formula & space group & method & remark & ρ₀λ product along a (constant mean free path approximation) [×10⁻¹⁶ Ω m²] & ρλ along the c axis at constant λ [×10⁻¹⁶ Ω m²] & ρλ averaged over directions at constant λ [×10⁻¹⁶ Ω m²] \\
\hline
tetragonal YRu$_{2}$Si$_{2}$ & I4/mmm & RPBE & not checked against measurements & 16.4 & 9.91 & 13.5 \\